Computed values

Q: What does r²SCAN+rVV10 give for HgLiO (C2/m)?
A: The DOS effective mass m*_DOS (holes) is 2.2 mₑ, the 300 K effective density of valence-band states N_V is 8.3e+19 cm⁻³ and the E(VB) − E(VB−1) is 0.88 eV.

Q: What does r²SCAN with spin–orbit coupling give for 2H delafossite silver cobaltite?
A: The SOC-corrected r2SCAN band gap is 1.10 eV.

Q: What does r2SCAN meta-GGA give for AlIr3Hf2 (P6_3/mmc)?
A: The hyperbolic spectral bandwidth Δ(ħω) is 0.00 eV and the absorptive part ε_2 of the interband dielectric function averaged from 800 to 2500 nm is 38.

Q: What does r²SCAN+rVV10 give for Ca8As5S (I-4)?
A: The n(As 4s) per atom summed over filled states is 1.8, the centre of gravity of the occupied As 4s states with respect to the Fermi energy is -9.35 eV, the n(As 4p) per atom summed over filled states is 4.9, the centre of gravity of the occupied As 4p states with respect to the Fermi energy is -1.20 eV, the n(S 3p) per atom summed over filled states is 5.4 and the centre of gravity of the occupied S 3p states with respect to the Fermi energy is -2.97 eV.

Task: estimate the r²SCAN+rVV10 result for C10H12N2O3S (P-1).
Answer: zz component of the S electric-field-gradient tensor in its principal axis system 20.0 ×10²¹ V/m², S quadrupolar asymmetry parameter η_Q 0.82, absolute value of eQV_zz/h at the sulfur nucleus 33.6 MHz and position of the highest-frequency peak in the sulfur NQR spectrum 18.6 MHz

Q: What does r2SCAN meta-GGA give for SnAl2Au8 (C2/m)?
A: The bulk resistivity times mean free path along the axis where the product is largest is 15.4 ×10⁻¹⁶ Ω m².

Q: What does r²SCAN+U give for CeTl2CsCl6 (P2_1/c)?
A: The E_above_hull is 32 meV atom⁻¹ and the ρ is 4.11 g/cm^3.

Task: estimate the r2SCAN meta-GGA result for TaCrLa2N5 (P2_1).
Answer: d_NN(Cr–N) 1.75 angstrom, d_NN(Ta–N) 1.93 angstrom and d_NN(La–N) 2.53 angstrom

Task: estimate the r²SCAN+rVV10 result for InK3Se3 (C2/m).
Answer: zz component of the In electric-field-gradient tensor in its principal axis system 10.7 ×10²¹ V/m², In quadrupolar asymmetry parameter η_Q 0.69, absolute value of eQV_zz/h at the indium nucleus 199 MHz and position of the highest-frequency peak in the indium NQR spectrum 31.9 MHz

Q: What does r2SCAN meta-GGA give for GaPd3Sr4 (Pmm2)?
A: The reflectance at a wavelength of 450 nm is 42 %, the reflectance at a wavelength of 550 nm is 52 %, the reflectance at a wavelength of 633 nm is 54 % and the reflectance at a wavelength of 650 nm is 54 %.

Q: What does r²SCAN+rVV10 give for Au2NaCs3P2 (Pm)?
A: The volume per atom is 32 Å3/atom.

Q: What does r2SCAN meta-GGA give for MgVCo2 (P4/mmm)?
A: The average Bader volume per Mg atom is 5.6 Å³, the average Bader volume per V atom is 9.9 Å³ and the average Bader volume per Co atom is 18.3 Å³.

Q: What does r²SCAN+rVV10 give for C9H11CdCl2NO6 (P-1)?
A: The d_NN(Cd–Cl) is 2.53 angstrom.

Q: What does r²SCAN shifted to the HSE06 gap give for ScAcO2S (P4mm)?
A: The zero-frequency electronic refractive index is 2.11, the ε_inf is 4.43, the n at 589 nm is 2.16, the birefringence in the long-wavelength limit is 0.023, the birefringence at 589 nm is 0.035 and the Abbe's number is 27.

Task: estimate the r2SCAN meta-GGA result for ZnVTi4 (C2/m).
Answer: fractional change in magnetic moment per fractional change in volume 1.34 and K 116 GPa

Q: What does r²SCAN+rVV10 give for YAg2SnCl8 (P2/m)?
A: The computed band gap with SOC is 0.00 eV.

Task: estimate the r2SCAN meta-GGA result for Mo5WNb6 (Immm).
Answer: DOS at E_F with SOC 0.55 per eV per atom

Task: estimate the r2SCAN meta-GGA result for SnCa3S4 (P4/mmm).
Answer: density-of-states mass of conduction electrons 0.58 mₑ, conduction-band effective DOS at 300 K 1.1e+19 cm⁻³, energy of the next conduction band above the lowest one 0.88 eV, hole mass 0.12 mₑ, DOS effective mass m*_DOS (holes) 0.54 mₑ and 300 K effective density of valence-band states N_V 9.9e+18 cm⁻³

Task: estimate the r2SCAN meta-GGA result for InKS2 (R-3m).
Answer: electron effective mass m* 0.29 mₑ

Task: estimate the r2SCAN meta-GGA result for ZnRh3Y4 (Pmmm).
Answer: CIELAB lightness L* 75, a* value 8, b* 12 and C* 14

Task: estimate the r2SCAN meta-GGA result for GaZnAg2 (Fm-3m).
Answer: reflectance at a wavelength of 450 nm 76 %, reflectance at a wavelength of 550 nm 72 %, reflectance at a wavelength of 633 nm 73 % and reflectance at a wavelength of 650 nm 73 %

Q: What does r2SCAN meta-GGA give for Rh5MgSc4 (P4/mmm)?
A: The single-crystal elastic constant C11 is 247 GPa, the single-crystal elastic constant C12 is 95.4 GPa, the single-crystal elastic constant C13 is 91.9 GPa, the single-crystal elastic constant C33 is 246 GPa, the single-crystal elastic constant C44 is 59.6 GPa and the single-crystal elastic constant C66 is 63.5 GPa.

Task: estimate the r2SCAN meta-GGA result for La2PdSi (P21/m).
Answer: La 5d contribution to N(E_F) in states per eV per La atom 0.67, La 4f contribution to N(E_F) in states per eV per La atom 0.079, Pd 4d contribution to N(E_F) in states per eV per Pd atom 0.15 and Si 3p contribution to N(E_F) in states per eV per Si atom 0.31

Task: estimate the r2SCAN meta-GGA result for Co2Ni3Pt2 (C2/m).
Answer: bulk resistivity times mean free path along the axis where the product is largest 11.1 ×10⁻¹⁶ Ω m² and transport spin polarization 44 %